Computed values

Within HSE06 on r²SCAN geometries, a Zn atom (neighbours O at 1.97, 1.98 and 1.99 Å; nearest metal Ga at 2.89 Å; 1.79 Å from the defect) at an O vacancy holding one H (charge 0; as H on metal; the missing O was bonded to 1 Ga and 2 Zn; nearest metals Ga at 1.7 Å, Zn at 1.8 Å, Zn at 1.8 Å, In at 3.1 Å and Zn at 3.5 Å) in InGaZnO4 in a low-density amorphous state at 5.24 g/cm³ (remark: not checked against measurements; a learned potential made the glass; it may ionize in a larger cell; the isotropic part lacks core polarization; this form is never the stable one in HSE06) is found to have an isotropic ⁶⁷Zn hyperfine coupling of 282 MHz, a principal ⁶⁷Zn hyperfine value (smallest in size) of 273 MHz, a principal ⁶⁷Zn hyperfine value (middle in size) of 274 MHz and a principal ⁶⁷Zn hyperfine value (largest in size) of 299 MHz.